Computed values

Task: estimate the AM05 result for NbCu2Pt in P4/mmm (using the NbRu2Pt cell parameters).
Answer: density of electronic states g(E) within roughly 0.2 eV on either side of the Fermi level 1.476 states/eV per atom and average Fermi velocity 2.360 10⁵ m/s